DFT results

[PBEsol on HSE06 geometries] beta-gallium(III) oxide, Os_{Ga} defect, charge +2, spin 3/2, on the Ga site with 6 O at a mean 2.00 Å, about Cs symmetry, nucleus: Ga with 4 O at 1.82 to 1.92 Å, 3.39 Å from the atom with the most spin: ⁶⁹Ga nuclear quadrupole coupling eQV_zz/h = 25.3 MHz, spin density integrated over the atom's Voronoi cell = 0.007 electrons
[PBEsol on HSE06 geometries] hexagonal gallium nitride, (Al_{Ga}–Li_{Ga}) defect complex, charge -1, spin 1/2, about C1 symmetry, nucleus: Ga with 4 N at 1.93 to 1.97 Å, 1.94 Å from the atom with the most spin: ⁶⁹Ga nuclear quadrupole coupling eQV_zz/h = 14.0 MHz, spin density integrated over the atom's Voronoi cell = -0.002 electrons